DFT results

compound; case; method; remark; mean nearest-neighbor distance of V [Å]; shortest nearest-neighbor distance of V [Å]; longest nearest-neighbor distance of V [Å]; displacement of V from the lattice site [Å]; magnetic moment per dopant [μB]; mean nearest-neighbor distance of the replaced atom in the undoped host [Å]
ZnO (P63mc) with V on 2.78% of the Zn sites (1.2×10²¹ cm⁻³); periodic array of neutral dopants, at the undoped r2SCAN lattice, site symmetry 3m; r²SCAN; not checked against measurements; 1.916; 1.912; 1.929; 0.04; 2.06; 1.973